Calculated properties

crystal  system  functional  remark  log10 of the reaction rate per bond in 1/s from the Eyring equation at 80 °C with 1 M etchant
Si nitride Si-N bond cleavage by HF2⁻ (Si(NH2)F2-NHSiH3 cluster, aqueous phase)  associative pathway, 3 additional explicit waters, etchant concentration 1 mol/L  LC-ωPBE-D3(BJ)/SMD//B3LYP-D4  this method missed its lab check; the change with temperature is unreliable; ωB97M-V's Si-N barriers are far below those from measured etch rates  5.7